Calculated properties

At the r²SCAN level, Ca$_{8}$Ti$_{7}$TcO$_{24}$ (P-1) shows a ρ of 4.21 g/cc, a decomposition energy (negative if stable) of 1 meV atom⁻¹ and a cohesive energy (E$_{coh}$) of 6.42 eV atom⁻¹.

According to r²SCAN+rVV10, Mg$_{4}$VS$_{5}$ (I4/m) has a ρ of 2.98 g/cc, a decomposition energy (negative if stable) of 29 meV atom⁻¹ and a cohesive energy (E$_{coh}$) of 4.36 eV atom⁻¹.

At the r²SCAN level, CuSb (P21/m) shows a ρ of 7.17 g/cc, a decomposition energy (negative if stable) of 66 meV atom⁻¹, a cohesive energy (E$_{coh}$) of 3.15 eV atom⁻¹ and a DOS(E$_{F}$) of 0.18 per eV per atom.

According to r²SCAN, BaPbO2 (P21/c) has a ρ of 7.04 g/cc, a decomposition energy (negative if stable) of -43 meV atom⁻¹ and a cohesive energy (E$_{coh}$) of 4.71 eV atom⁻¹.

According to r²SCAN+rVV10, TlTaF$_{8}$ (P-1) has a ρ of 6.34 g/cc and a cohesive energy (E$_{coh}$) of 4.68 eV atom⁻¹.

At the r²SCAN level, Sc$_{2}$TiCO$_{2}$ (P6$_{3}$/mmc) shows a ρ of 4.54 g/cc, a decomposition energy (negative if stable) of 281 meV atom⁻¹, a cohesive energy (E$_{coh}$) of 6.59 eV atom⁻¹ and a DOS(E$_{F}$) of 0.04 per eV per atom.

According to r²SCAN+U, LiNbO3-type FeGaO3 (R3c) has a ρ of 5.81 g/cc and a decomposition energy (negative if stable) of 28 meV atom⁻¹. When FeGaO3 (phase not stated) is measured, the density is 5.53 g/cm³ (Ga(2-x)Fe(x)O3 with x about 1, orthorhombic).

At the r²SCAN level, Ni3CuAlSi3 (R3) shows a ρ of 6.25 g/cc, a decomposition energy (negative if stable) of 151 meV atom⁻¹, a cohesive energy (E$_{coh}$) of 4.73 eV atom⁻¹ and a DOS(E$_{F}$) of 0.25 per eV per atom.

At the r²SCAN level, NaLi$_{4}$Mg$_{4}$Zn$_{5}$BeAl$_{5}$Te$_{20}$ (I-4) shows a ρ of 4.33 g/cc, a decomposition energy (negative if stable) of 24 meV atom⁻¹ and a cohesive energy (E$_{coh}$) of 3.00 eV atom⁻¹.

According to r²SCAN, Pb$_{2}$GeO$_{6}$ (Pbcn) has a ρ of 8.74 g/cc, a decomposition energy (negative if stable) of 11 meV atom⁻¹ and a cohesive energy (E$_{coh}$) of 4.20 eV atom⁻¹.

At the r²SCAN level, Ta3P4 (Imm2) shows a ρ of 9.77 g/cc, a decomposition energy (negative if stable) of 294 meV atom⁻¹, a cohesive energy (E$_{coh}$) of 5.94 eV atom⁻¹ and a DOS(E$_{F}$) of 0.47 per eV per atom.

According to r²SCAN+rVV10, EuAg8Hg15B8Se32 (P-4) has a ρ of 7.20 g/cc, a decomposition energy (negative if stable) of 63 meV atom⁻¹, a cohesive energy (E$_{coh}$) of 2.96 eV atom⁻¹ and a DOS(E$_{F}$) of 0.08 per eV per atom.

At the r²SCAN+rVV10 level, PdInTe$_{4}$ (C2/c) shows a ρ of 7.43 g/cc, a cohesive energy (E$_{coh}$) of 3.15 eV atom⁻¹ and a DOS(E$_{F}$) of 0.408 per eV per atom.

At the r²SCAN+rVV10 level, NaSnP (R3m) shows a ρ of 3.73 g/cc, a decomposition energy (negative if stable) of 26 meV atom⁻¹ and a cohesive energy (E$_{coh}$) of 3.08 eV atom⁻¹.

According to r²SCAN, Ti$_{3}$Ge$_{2}$C$_{2}$ (P-3m1) has a ρ of 5.61 g/cc, a cohesive energy (E$_{coh}$) of 6.05 eV atom⁻¹ and a DOS(E$_{F}$) of 0.241 per eV per atom.

According to r²SCAN, Ba$_{2}$Zr$_{3}$Ir$_{7}$Pt$_{2}$Al$_{5}$ (P4mm) has a ρ of 11.23 g/cc, a decomposition energy (negative if stable) of 54 meV atom⁻¹, a cohesive energy (E$_{coh}$) of 6.23 eV atom⁻¹ and a DOS(E$_{F}$) of 0.40 per eV per atom.

At the r²SCAN level, ScHfTi2N4 (P63mc) shows a ρ of 7.47 g/cc, a decomposition energy (negative if stable) of 56 meV atom⁻¹, a cohesive energy (E$_{coh}$) of 6.84 eV atom⁻¹ and a DOS(E$_{F}$) of 0.41 per eV per atom.

At the vdW-DF-cx level, BiS$_{2}$ (Cmc2$_{1}$) shows a ρ of 6.37 g/cc and a decomposition energy (negative if stable) of 9 meV atom⁻¹.

At the r²SCAN level, CaCd$_{2}$Si$_{2}$I$_{6}$F$_{8}$ (P-3) shows a ρ of 3.56 g/cc, a decomposition energy (negative if stable) of 34 meV atom⁻¹ and a cohesive energy (E$_{coh}$) of 3.75 eV atom⁻¹.

According to r²SCAN, W$_{35}$C$_{37}$ (P3m1) has a ρ of 15.26 g/cc, a decomposition energy (negative if stable) of 104 meV atom⁻¹, a cohesive energy (E$_{coh}$) of 7.85 eV atom⁻¹ and a DOS(E$_{F}$) of 0.11 per eV per atom.

According to r²SCAN+U+rVV10, MoF$_{3}$ (Pm-3m) has a ρ of 3.68 g/cc and a decomposition energy (negative if stable) of 51 meV atom⁻¹. Experimentally, MoF3 (R-3c) has a density of 4.64 g/cm³.

According to PBEsol, U$_{3}$Ni$_{3}$Sb$_{4}$ (I-43d) has a ρ of 11.55 g/cc and a DOS(E$_{F}$) of 2.29 per eV per atom.

At the r²SCAN level, Y$_{2}$Ti$_{3}$O$_{7}$S$_{2}$ (Cmc2$_{1}$) shows a ρ of 3.98 g/cc, a decomposition energy (negative if stable) of 49 meV atom⁻¹ and a cohesive energy (E$_{coh}$) of 6.61 eV atom⁻¹.

According to r²SCAN+rVV10, Ca5V3O13 (P-6) has a ρ of 3.22 g/cc, a decomposition energy (negative if stable) of -2 meV atom⁻¹ and a cohesive energy (E$_{coh}$) of 6.06 eV atom⁻¹.

At the PBEsol level, Sn$_{2}$Te$_{3}$ (R-3m) shows a ρ of 6.77 g/cc, a decomposition energy (negative if stable) of 21 meV atom⁻¹ and a DOS(E$_{F}$) of 0.46 per eV per atom.

According to r²SCAN+rVV10, Hf$_{6}$Ge$_{7}$Se$_{7}$ (P2/c) has a ρ of 9.13 g/cc, a decomposition energy (negative if stable) of 87 meV atom⁻¹, a cohesive energy (E$_{coh}$) of 5.33 eV atom⁻¹ and a DOS(E$_{F}$) of 0.23 per eV per atom.

At the r²SCAN+rVV10 level, CsK2Sc9Te12 (C2/m) shows a ρ of 5.12 g/cc, a decomposition energy (negative if stable) of 46 meV atom⁻¹, a cohesive energy (E$_{coh}$) of 4.32 eV atom⁻¹ and a DOS(E$_{F}$) of 0.48 per eV per atom.

At the r²SCAN level, AlB$_{3}$C$_{3}$N$_{2}$ (Aem2) shows a ρ of 1.59 g/cc, a decomposition energy (negative if stable) of 306 meV atom⁻¹ and a cohesive energy (E$_{coh}$) of 6.46 eV atom⁻¹.

At the r²SCAN level, KVF$_{6}$ (R-3) shows a ρ of 3.04 g/cc, a decomposition energy (negative if stable) of -114 meV atom⁻¹ and a cohesive energy (E$_{coh}$) of 4.42 eV atom⁻¹.

At the r²SCAN+rVV10 level, MoONH (P3m1) shows a ρ of 5.62 g/cc, a decomposition energy (negative if stable) of -47 meV atom⁻¹ and a cohesive energy (E$_{coh}$) of 5.19 eV atom⁻¹.

At the r²SCAN level, Ni3Pd2Si5 (P21/c) shows a ρ of 6.73 g/cc, a decomposition energy (negative if stable) of 44 meV atom⁻¹, a cohesive energy (E$_{coh}$) of 5.01 eV atom⁻¹ and a DOS(E$_{F}$) of 0.29 per eV per atom.

At the r²SCAN level, wolframite-type ScTaO$_{4}$ (P2/c) shows a ρ of 6.89 g/cc, a decomposition energy (negative if stable) of -72 meV atom⁻¹ and a cohesive energy (E$_{coh}$) of 7.35 eV atom⁻¹.